{"compound": "CuNi3Y2", "space_group": "P63/mmc", "system": "neutral Cu antisite on the Y site (Cu_Y), 36-atom cell, from the pure elements", "method": "DFT (LDA)", "remark": "doubtful: it includes the strain energy of another functional's geometry", "energy of formation [eV]": 1.08}